PBEsol run on Rh7Ag in Fm-3m, -2.4% biaxial strain in the (001) plane finished: calculated VBM–CBM gap = 0.0 eV
HSE06@PBE run on K2SnF6 in Fm-3m, in the Tl2SnF6 lattice finished: calculated VBM–CBM gap = 7.8 eV
HSE06 run on ZrSi5C6 in P-4m2 finished: calculated VBM–CBM gap = 1.4 eV
BLYP run on Ru2Ir9Co in P4/mmm finished: calculated VBM–CBM gap = 0.0 eV